Computed values

HISS predicts that Ag2 Mn1 Se4 Sn1 (#121) has a calculated energy gap of 1.27 eV.

GW (G0W0 from r²SCAN) gives pentalithium aluminate (#10) a calculated energy gap of 8.03 eV.

DD-RSH-CAM predicts that Ba1 Cd2 K2 O4 (#12) has a calculated energy gap of 4.24 eV.

hybrid DFT (HSE06) gives Mg4Mn4SnSi2Ge (I4mm) a calculated energy gap of 0.00 eV.

hybrid DFT (HSE06) predicts that H4 La4 S2 Se1 Te1 (#12) (under biaxial strain of +1.6% in the (001) plane) has a calculated energy gap of 2.79 eV.

hybrid DFT (HSE06) gives Cs2Ag2TiSe4 (C222) a calculated energy gap of 2.16 eV.

DFT (PBEsol) gives SrH2CaO2BrCl (Cm) (on the lattice of SrH2PbO2BrCl) a calculated energy gap of 4.35 eV.

DFT (r2SCAN) gives Fe2 Ti1 Zr1 (#123) a calculated energy gap of 0.00 eV.